First-principles data

At the r²SCAN+D3(BJ)-ATM level, rhombohedral TaLaSr$_{2}$Se$_{6}$ [R$\bar{3}$, No. 148] shows a m$_{h}$* (harmonic average over directions) of 0.373 m₀.
According to DFT-r2SCAN, monoclinic ordered PbS$_{0.5}$Se$_{0.5}$ [C2/m, No. 12] (-2% (001) biaxial strain) has an elastic strain energy of 7.541 meV/atom and a mean in-plane stress σ$_{∥}$ (positive = tensile) of -2.197 GPa.
At the r²SCAN+SOC level, tetragonal GaCu$_{2}$Rh [P4/mmm, No. 123] (+3% [110] uniaxial strain) shows an electronic density of states near the Fermi level (within about 0.2 eV) of 0.232 states/eV per atom, a mean Fermi velocity ⟨v$_{F}$⟩ of 6.567 10⁵ m/s, an elastic strain energy of 7.908 meV/atom and a uniaxial stress (+ tensile, − compressive) of 6.441 GPa.
At the DFT-PBEsol level, Y2RhGa3 [Cm] shows a v$_{L}$ (polycrystal) of 4.674 km s⁻¹, a transverse elastic wave velocity in the polycrystal of 2.495 km s⁻¹ and a Debye temperature from elastic wave velocities of 310.2 K.
At the PET-MAD-S 1.6 (machine-learned potential) level, ZnCdSSe [Pmc21] shows an enthalpy of formation of -0.87 eV atom⁻¹.
At the PET-OMat-S (machine-learned potential) level, hexagonal Cu$_{3}$Ni$_{2}$Ba [P6/mmm, No. 191] shows a G$_{Hill}$ of 34.93 GPa, a Young's modulus (Voigt–Reuss–Hill average) of 92.39 GPa, an elastic stiffness constant C$_{11}$ of 110.9 GPa, an elastic stiffness constant C$_{12}$ of 62.11 GPa, an elastic stiffness constant C$_{13}$ of 72.48 GPa and an elastic stiffness constant C$_{33}$ of 164.7 GPa.
According to DFT-HSE06, trigonal Mg$_{6}$S$_{5}$Se [P$\bar{3}$m1, No. 164] has a calculated bandgap energy of 2.92 eV.
According to DFT-r2SCAN, Sr2Cd4AlInSi2 [C2] (at 0.5 GPa) has an electronic density of states near the Fermi level (within about 0.2 eV) of 0.213 states/eV per atom.
At the DD-RSH-CAM level, monoclinic SnCa$_{2}$F$_{8}$ [C2/m, No. 12] shows a calculated bandgap energy of 11.41 eV.
According to LDA+SOC, monoclinic BiMg$_{3}$ClI$_{2}$ [Pm, No. 6] has a m$_{h}$* (harmonic average over directions) of 0.235 m₀.
According to PBEsol+D3(BJ), monoclinic Li$_{3}$BrICl [Cc, No. 9] (remark: doubtful) has a m$_{h}$* (harmonic average over directions) of 1.745 m₀.
At the PET-OMat-S (machine-learned potential) level, rhombohedral AlGa$_{5}$InSb$_{7}$ [R3m, No. 160] shows a cell volume per atom of 30.9 Å³ per atom.
According to r²SCAN+D3(BJ), rhombohedral Bi$_{2}$Ag$_{3}$K$_{3}$ [R$\bar{3}$m, No. 166] (remark: doubtful) has a m$_{h}$* (harmonic average over directions) of 0.531 m₀.
According to WC, cubic InMn [Pm$\bar{3}$m, No. 221] (remark: not the ground state) has a net spin moment of 1.69 μB/atom.
At the WC level, hexagonal Zr$_{3}$Zn [P$\bar{6}$m2, No. 187] shows an electronic density of states near the Fermi level (within about 0.2 eV) of 0.924 states/eV per atom and a mean Fermi velocity ⟨v$_{F}$⟩ of 3.338 10⁵ m/s.
At the DFT-HSE06 level, chalcopyrite silver thiogallate shows a cell parameter a of 5.770 angstrom, a density ρ of 4.609 g/cc and a mean nearest-neighbour distance of 2.361 angstrom. As measured, it has a = 5.756, c = 10.299 Å (chalcopyrite, 301 K, X-ray powder diffraction) and a density of 4.702 g/cm³ (298 K).